DFT-r2SCAN gives Y+Ta co-substituted ZrO2 with the tetragonal P42/nmc structure (cation-site fractions: 6.25% Y, 6.25% Ta) (stress-free, one quasi-random Zr28Y2Ta2O64 cell) (remark: not checked against measurements) a min(apc, bpc, cpc) of 5.101 Å, an intermediate axis length of the pseudocubic unit cell of 5.108 Å and a length of the longest pseudocubic cell edge of 5.236 Å. HSE06 at r2SCAN's lattice gives Sn on Si's site next to interstitial O in α-quartz SiO2 in P3221 (charge 0, C1 symmetry, local vibrational mode: the only one, in a phonon gap) (remark: its lab check passed, but had no case like this) a harmonic vibrational wavenumber of 1006 cm-1. DFT-HSE06 gives C replacing O near the amorphous SiO2/amorphous InGaZnO4 interface (structural model 2) (6.6 Å into the amorphous InGaZnO4 from interface 1) (remark: one site in one model; a metastable level; includes a wider rearrangement of the stack; an unsure charge correction; this method missed its lab check) an E(+3/+2) − EV, with EV of amorphous InGaZnO4 of 1.61 eV. DFT-r2SCAN gives the 24 Zn atoms in InGaZnO4 in a low-density amorphous state at 5.24 g/cm³ (defect-free, quenched sample 8) (remark: such values missed their lab check; a learned potential made the glass) a mean absolute ⁶⁷Zn quadrupolar coupling constant C_Q over all sites of 26.1 MHz and an average absolute nuclear quadrupole coupling constant (C_Q) of ⁶⁷Zn for the 22 sites with 4-fold oxygen coordination of 23.6 MHz. transition-state theory on optB88-vdW//r2SCAN+rVV10 predicts that the reaction O-H* + HfCp2Cl2 → O-Hf(C5H5)2Cl* + HCl (HfCp2Cl2 = dichlorobis(cyclopentadienyl)hafnium) at a full inhibitor layer of acetylacetone (enol) (bound by Hacac + OH* → C5H7O2* + H2O; 3.3 per nm²), less one molecule per cell, on a-HfO2 with a surface OH coverage of 6.7 per nm² (1.19 nm² cell, gas at 10 Pa) (remark: not checked against measurements; a higher saddle may lie on the way; a spectator ligand has slipped on or left its metal; from a constrained structure, not a true saddle; one patch of a glass that a learned potential made; the true top may be higher; with estimated vibrations) has a log10 of the net rate per site in s⁻¹ at 150 °C, ignoring competing reactions of -27.6, a log10 of the net rate per site in s⁻¹ at 250 °C, ignoring competing reactions of -22.4 and a log10 of the net rate per site in s⁻¹ at 350 °C, ignoring competing reactions of -18.8. ωB97M-V//ωB97X-D3(BJ) predicts that the gas-phase protolysis IrCp(CO)2 + CH3OH → Ir(CH3O)(CO)2 + CpH has a ratio of the Eckart tunneling-corrected to the uncorrected rate constant for the highest TS at 100 °C of 1, a ratio of the Eckart tunneling-corrected to the uncorrected rate constant for the highest TS at 200 °C of 1, a ratio of the Eckart tunneling-corrected to the uncorrected rate constant for the highest TS at 300 °C of 1 and a ratio of the Eckart tunneling-corrected to the uncorrected rate constant for the highest TS at 400 °C of 1. optB88-vdW//rev-vdW-DF2 predicts that IrCp(CO) adsorbed on Al/Ir-terminated IrAl(110) (remark: the same calculation in rev-vdW-DF2 missed its lab check) has a ΔEf [Ir(s), CH4(g), H2O(g), H2(g) reference] of 6.20 eV. CCSD(T)//ωB97X-D3(BJ) predicts that the gas-phase abstraction SnCl4 + H → SnCl3 + HCl (remark: the same calculation in ωB97M-V missed its lab check on activation energies; its basis overbinds saddles with such heavy atoms, so the barrier is probably too low) has an activation enthalpy at 298 K relative to the separated reactants on the doublet surface of 33.6 kJ/mol. DFT-r2SCAN gives C on O's site next to Mg on Zr's site in monoclinic ZrO2 in P21/c (charge +2, at a 3-fold site of O, C1 symmetry, local vibrational mode: the highest of 3, mainly a stretch of O-C) (remark: its lab check passed, but had no case like this) a harmonic vibrational wavenumber of 1293 cm-1, a harmonic frequency with ¹³C substituted for ¹²C at the defect C atom of 1263 cm-1 and a harmonic LVM frequency with one ¹⁶O located 1.30 Å from the defect C replaced by ¹⁸O of 1268 cm-1. HSE06-D3(BJ)//r2SCAN+rVV10 predicts that the etch step (*O)(*Si)(*SiCl)SiCl + Cl2(g) → (*O)(*Si)SiCl2 + *SiCl2 (Cl2 breaking the Si-Si dimer bond; O inserted in one of its back bonds) on (100) silicon with a 2×1 dimer reconstruction and every dimer atom singly Cl-terminated (1.18 nm² cell) (remark: r2SCAN+rVV10 missed its lab check on barriers; a lower path may exist; the molecule's second half may instead land elsewhere or escape) has an Ea (reverse) of 2.84 eV. r2SCAN+rVV10 predicts that PH3 adsorbed on bare Ir(111) (coverage 0.98 per nm², intact) (remark: at best metastable, as a reacted form is lower in r2SCAN+rVV10) has a min. d(P–Ir), adsorbate P to surface Ir of 2.23 Å and a largest change in d(P–H) from the free to the adsorbed molecule of -0.009 Å. r2SCAN+rVV10 gives CoCp2 adsorbed on TiN(111), with a full layer of O in the places of the next N (coverage 1.08 per nm², intact) (remark: an idealized termination) a closest nonbonded contact between adsorbate H and surface Ti of 3.01 Å, a largest change in d(Co–C) from the free to the adsorbed molecule of -0.086 Å and a largest change in d(C–C) from the free to the adsorbed molecule of 0.023 Å. harmonic transition-state theory on optB88-vdW//rev-vdW-DF2 gives Ru(CH3C(CH)C(CH2)CH3)(CO)3(ads) → Ru(CO)3(ads) + CH3C(CH)C(CH2)CH3(ads) on Ru(10-11) (remark: the same calculation in rev-vdW-DF2 missed its lab check on barriers; a ligand is bound by another atom than usual) a log10 of the backward rate constant in site⁻¹ s⁻¹ at 300 °C and unit coverages of 8.6. r2SCAN on r2SCAN+rVV10 geometries gives the reaction Si-N + NH3 → Si-NH2 + H-N of one molecule with one Si-N bond in glassy Si3N4 (at one 1.84 Å bond picked as typical, with the attacked Si bonded to 4 N, and the leaving N to 3 Si at angles of 102° and 118° to the bond) (remark: not checked against measurements; a learned potential made the glass; other bonds change too; the molecule is no longer intact at the start) an energy of the pre-reaction complex relative to the gas-phase molecule and the bare glass of 2.14 eV. transition-state theory on rev-vdW-DF2//r2SCAN+rVV10 gives the reaction [C8H17S]* + Ru(EtCp)2 → EtCp* + [C8H17S]Ru(EtCp) (Ru(EtCp)2 = bis(ethylcyclopentadienyl)ruthenium) at a full inhibitor layer of 1-octanethiol (bound by OctSH → C8H17S* + ½ H2; 6.1 per nm²), less one molecule per cell, on bare copper(111) (1.48 nm² cell, gas at 10 Pa) (remark: not checked against measurements; a higher saddle may lie on the way; an inhibitor lifts off the surface, over an unknown barrier; from a constrained structure, not a true saddle; includes a rearrangement of the surface; the top may be a constrained point on the way into the layer; with estimated vibrations) a log10 of the net rate per site in s⁻¹ at 150 °C, ignoring competing reactions of -35.1, a log10 of the net rate per site in s⁻¹ at 250 °C, ignoring competing reactions of -27.5 and a log10 of the net rate per site in s⁻¹ at 350 °C, ignoring competing reactions of -22.3. harmonic transition-state theory on optB88-vdW//rev-vdW-DF2 gives C2H2_ad → 2 CH_ad on Si/Ti-terminated Ti5Si3(0001) (remark: the same calculation in rev-vdW-DF2 missed its lab check on barriers; the program warned about an electronic state; the saddle has no imaginary mode on a rigid slab; the barrier may be too low, as DFT didn't follow the whole path) a log₁₀ of the forward rate constant kf (s⁻¹) at 200 °C of -4.7, a log₁₀ of the forward rate constant kf (s⁻¹) at 300 °C of -1.5, a log₁₀ of the forward rate constant kf (s⁻¹) at 400 °C of 0.8 and a log10 of the backward rate constant in site⁻¹ s⁻¹ at 300 °C and unit coverages of 0.3.